At the r2SCAN level, an O vacancy with added 2 H near the interface of SiO2 on Si(001) (model 3) (0.3 Å deep in Si, measured from interface 1) (remark: one site in one model; shallow levels aren't counted) shows a single stable charge state over the full range of EF in the Si gap of 0.00 e.